Calculated properties

compound, system, method, remark, binding energy E_b of the hafnium 4f7/2 level with respect to the vacuum level of the surface without adsorbates (calibrated to one measured line) [eV]
amorphous InGaZnO4 with 6.9 OH per nm², "Hf atom (in C6H17HfN2O; bonded to O and 2 N, and to 3 O of the surface) of the adsorbed product of the step O-Hf(NEtMe)3* + H2O → O-Hf(NEtMe)2(OH)* + HNEtMe (earlier: Hf(NEtMe)4 binds at O-H and loses NEtMe as HNEtMe), coverage 0.86 per nm²", HSE06 ΔSCF on r2SCAN+rVV10 geometries, "its lab check passed, but had no case like this; one small patch, and a learned potential made the glass; the surface is metastable, as it has a lower form; its calibration, in a metal, may not carry over; the product may have lower forms; less sure for a transition metal in a compound", 20.41